When the reaction Rh(C2H4)2(acac)* → Rh(CH3C(O)CHC(CH2)O)(C2H4)2* + H* on Rh(211) precovered with 11.2 H per nm² (1.78 nm² cell, acac: acetylacetonate) is calculated with rev-vdW-DF2 (remark: this method missed its lab check on clean surfaces' barriers; any barrier to entering the layer is left out), the transition-state energy referenced to the vapour-phase reactant is -1.60 eV.
We ran rev-vdW-DF2 on the reaction Mo(CH2CHCH2)Cp(CO)2* → MoCp(CO)2* + CH2CHCH2* on Mo(321) precovered with 1.8 CH2CHCH2 per nm² (slab cell with a surface area of 1.67 nm²) (remark: this method missed its lab check on clean surfaces' barriers; the barrier may be far too high, as the path may not begin at the reactant's lowest pose; the layer rearranges into a higher form than its reference, and a lower one may exist; the search may have missed a lower arrangement of the layer; the saddle is mainly another motion than the bond's breaking) and found that its transition-state energy referenced to the vapour-phase reactant is -4.16 eV.
When H2O2* → OOH* + H* on acac-precovered Ir(111) (3.1 acac/nm²) (1.61 nm² cell, acac: acetylacetonate) is calculated with RPBE//rev-vdW-DF2 (remark: the layer has a lower arrangement that the search missed; the search may have missed a lower arrangement of the layer; any barrier to entering the layer is left out), the transition-state energy referenced to the vapour-phase reactant is 1.17 eV.
When the reaction Ru(EtCp)(dmpd)* → Ru(dmpd)* + (EtCp)* on Ru(10-15) precovered with 5.9 NH per nm² (1.69 nm² cell, dmpd: 2,4-dimethylpentadienyl) is calculated with optB88-vdW//rev-vdW-DF2 (remark: the same calculation in rev-vdW-DF2 missed its lab check on clean surfaces' barriers; the barrier may be far too high, as the path may not begin at the reactant's lowest pose; the saddle has no imaginary mode on a rigid slab; the layer rearranges into a higher form than its reference, and a lower one may exist; the search may have missed a lower arrangement of the layer), the transition-state energy referenced to the vapour-phase reactant is -1.70 eV.